Computed values

Compound	Symmetry	Functional	Heat of formation [eV per atom]
ordered Hf0.5Ti1.5C	#164	PBEsol	-0.66